Simulation summary

According to r2SCAN+rVV10, Rh2GaAs (P21) has a density of 10.05 g/cm³, a cohesive energy of 4.97 eV/atom and a states at Fermi level of 0.148 per eV per atom.
According to r2SCAN+rVV10, La2BiTaO7 (Cmcm) has a volume of 14.9 Å³ per atom.